{"formula": "α-quartz SiO2", "sg": "P3221", "case": "Ga on Si's site next to interstitial K, charge 0, atom: K with 8 O at 2.38 to 3.09 Å, 1 Ga at 2.98 Å and 1 Si at 2.98 Å, part of the defect", "xc": "r2SCAN", "QTAIM atomic charge of K in the ground state [e]": 0.83}
{"formula": "the gas-phase protolysis SiCl3OCH3 + CH3OH → SiCl2(OCH3)2 + HCl", "xc": "r2SCAN-D4//ωB97X-D3(BJ)", "remark": "the same calculation in ωB97M-V missed its lab check on activation energies", "activation enthalpy at 298 K relative to the separated reactants on the singlet surface [kJ/mol]": 50.8}
{"formula": "In-Ga-Zn oxide (amorphous, 1:1:2 metal atomic ratio)", "case": "Zn atom (with a share of the trapped electrons; neighbours O at 1.98, 2.00 and 2.22 Å; nearest metal In at 2.67 Å; 1.42 Å from the defect) at an O vacancy with one H 3.7 Å away (charge -1; as H on metal; the missing O was bonded to 2 Ga and 1 Zn; the metals nearest to the vacant site are Zn at 1.4 Å, In at 1.9 Å, Zn at 2.3 Å, Ga at 3.0 Å and Zn at 3.3 Å)", "xc": "r2SCAN", "remark": "a learned potential made the glass; metals trap two of the electrons, and in HSE06 such forms are almost never as stable as charge +1", "s-electron gain inside the atomic sphere vs. the same atom with no defect": 0.06}
{"formula": "SiO₂ on the (0001) and (000-1) surfaces of 4H-SiC", "case": "C atom (bonded to 1 C at 1.51 Å and 3 Si at 1.94 to 1.98 Å; 1.6 Å from the defect's centre; 6.3 Å into the 4H-SiC from the interface at the Si face (0001) of 4H-SiC) at a Si vacancy (charge +2; 5.8 Å into the 4H-SiC from the interface at the Si face (0001) of 4H-SiC) in a stack", "xc": "HSE06 ΔSCF", "remark": "atoms' shifts narrowly missed their lab check; one small model of the interface; atoms move off their sites", "defect-induced shift in the C 1s binding energy of the same atom [eV]": 1.87}